DFT results

trigonal SrGeTeO6 (P312), (11-20) surface plane, 5.1 Å thick layer
functional: HSE12s
ionization potential: 7.4 eV

trigonal Cs2ThI6 (P-3m1), (0001) surface plane, 6.8 Å thick layer
functional: HSE06 hybrid DFT
ionization potential: 6.6 eV

monoclinic KHgSe (C2/m), (001) surface plane, 21.7 Å thick layer
functional: DFT-LDA
ionization potential: 3.6 eV

monoclinic ordered PtS0.5Se1.5 (P2_1/m), freestanding sheet, 1L
functional: rMS-RPBEl
ionization potential: 5.7 eV